(10-10) WZ InP surface, 3.6 Å slab by PBE+D3 -> surface energy 0.55 J/m2; vs measured: InP (F-43m): surface energy 0.86 J/m² ((110) face, fracture surface energy)